Computed values

a-In–Ga–Zn–O with cation ratio In:Ga:Zn = 1:4:1, Ga atom (bonded to 4 O at 1.83 to 1.85 Å), quenched structure 7, no defects
functional: r2SCAN with semicore states
remark: such values missed their lab check; a learned potential made the glass
⁷¹Ga quadrupolar coupling constant C_Q: 17.6 MHz

non-crystalline Ga-Zn oxide of metal composition Ga:Zn = 1:5, Ga atom (with a share of the trapped electrons; neighbours O at 1.89, 1.91 and 1.92 Å; nearest metal Zn at 2.68 Å; 1.46 Å from the defect) at an O vacancy (charge 0; the missing O was bonded to 1 Ga and 2 Zn; nearest metals Ga at 1.5 Å, Zn at 1.5 Å, Zn at 1.8 Å, Ga at 3.1 Å and Zn at 3.2 Å)
functional: r2SCAN
remark: such values missed their lab check; a learned potential made the glass
⁷¹Ga quadrupolar coupling constant C_Q: -15.7 MHz
EFG asymmetry parameter η: 0.53

the gas-phase ion-pair formation e⁻ + SiCl3(NEt2) → SiCl3⁻ + NEt2⁺ (rearranged) + e⁻
functional: CCSD(T)//ωB97X-D3(BJ)
remark: not checked against measurements
thermodynamic threshold energy at 0 K: 6.46 eV

amorphous In-Ga-Zn oxide (In:Ga:Zn = 5:1:6), O atom (bonded to 1 In and 3 Zn; 2.89 Å from the defect) at interstitial H (charge -1; as a hydroxyl; nearest metals Zn at 2.4 Å, In at 2.4 Å, Zn at 2.4 Å, In at 2.5 Å and Zn at 2.9 Å)
functional: LAK on r2SCAN geometries
remark: such values missed their lab check; a learned potential made the glass; the structure isn't a minimum in HSE06; it may ionize in a larger cell; metals trap two of the electrons, and in HSE06 such forms are almost never as stable as charge +1
¹⁷O quadrupole coupling C_Q (eQV_zz/h): 1.49 MHz

GaAs (gallium arsenide), C-vacancy pair (C$_{\mathrm{As}}$–Va$_{\mathrm{As}}$), charge -1, spin 1/2, about C1 symmetry, nucleus: As with 4 Ga at 2.44 to 2.49 Å, 2.49 Å from the atom with the most spin
functional: DD-PBE0 on HSE06 geometries
remark: this charge is never the stable one
arsenic-75 quadrupolar coupling constant C$_Q$: 25.3 MHz
spin density integrated over the atom's Voronoi cell: 0.056 electrons

H–Si(100)(2×1) with one Si–H bond per dimer atom, C atom (in C5H13O2Si; bonded to 3 H and O; one of 2 alike) of the adsorbed product of the step Si-H* + Si(nPr)(OMe)3 → Si-Si(nPr)(OMe)2* + MeOH, at a coverage of 0.85/nm²
functional: r2SCAN ΔSCF on r2SCAN+rVV10 geometries
remark: not checked against measurements; the product may have lower forms
core-level C 1s binding-energy shift (relative to C bonded to 3 H and O in gaseous Si(nPr)(OMe)3, a mean over 3 such atoms): -1.25 eV
initial-state part of the C 1s shift (relative to C bonded to 3 H and O in gaseous Si(nPr)(OMe)3, a mean over 3 such atoms): 0.44 eV
final-state (screening) part of the C 1s shift (relative to C bonded to 3 H and O in gaseous Si(nPr)(OMe)3, a mean over 3 such atoms): -1.69 eV

amorphous Ga2O3, O atom (bonded to 3 Ga at 1.89 to 1.92 Å) (the lower in coupling of 2 such), defect-free, quenched sample 8
functional: LAK on r2SCAN geometries
remark: such values missed their lab check; a learned potential made the glass
¹⁷O quadrupole coupling C_Q (eQV_zz/h): 5.35 MHz

perovskite (CaTiO$_3$)_8 containing 4 Ca-site Nd and 4 Ti-site Al, one special quasirandom structure, stress-free
functional: LDA
remark: not checked against measurements; the perovskite cell's tilts and polarity may come from its cation order
formation energy relative to 0.5 perovskite CaTiO$_3$ + 0.5 perovskite NdAlO$_3$: 66.9 meV per formula unit

α-cristobalite SiO$_2$(101) with 4.9 Q³ silanols/nm², I atom (in H2IO3Si; bonded to Si; accepting an H bond from O) of the adsorbed product of the step O-SiH2I* + O3 → O-SiHI(OOOH)* (earlier: SiH2I2 binds at O-H and loses I as HI), at a coverage of 0.61/nm²
functional: r2SCAN ΔSCF on r2SCAN+rVV10 geometries
remark: not checked against measurements; the product may have lower forms
ΔBE(I 3d5/2) vs. I bonded to Si in SiH$_2$I$_2$(g): -0.13 eV
I 3d5/2 CLS in the initial-state approximation, relative to I bonded to Si in isolated SiH$_2$I$_2$ molecules: 0.38 eV
final-state contribution to the I 3d5/2 core-level shift relative to I bonded to Si in gas-phase SiH$_2$I$_2$: -0.51 eV

reaction Al(N(CH3)2)2(CH3O)* → Al(N(CH3)2)2* + CH3O* on Al-terminated D023-ZrAl3(110)
functional: harmonic transition-state theory on RPBE//rev-vdW-DF2
log10 k$_f$(200 °C) in s⁻¹: 7.3
log10 k$_f$(300 °C) in s⁻¹: 8.5
log10 k$_f$(400 °C) in s⁻¹: 9.3
log10 of the site-normalized backward rate constant in s⁻¹ at unit coverages, 300 °C: 6.3
log10 of the reactive uptake coefficient per gas-surface collision at T = 300 °C: 0.0

GaN (gallium nitride), Si-vacancy pair (Si$_{\mathrm{Ga}}$–Va$_{\mathrm{Ga}}$), lowest-energy configuration for each charge state
functional: DD-r2SCAN
remark: not checked against measurements
(−1/−2) level relative to the valence band maximum: 2.23 eV
rate of change with pressure of E$_T$ − E$_V$ for the (-1/-2) level: 3 meV/GPa
linear pressure coefficient of E$_{CBM}$ − ε(-1/-2): 34 meV/GPa

hexagonal VN (vanadium nitride) (space group P$\bar{6}$m2), Si diffusing by the vacancy mechanism, substituting for V, as a complex with a vacant V site
functional: optB86b-vdW on r2SCAN geometries
remark: the same calculation in r2SCAN missed its lab check; a structure wasn't relaxed in its final electronic state
activation energy of diffusion at a fixed vacancy concentration: 2.07 eV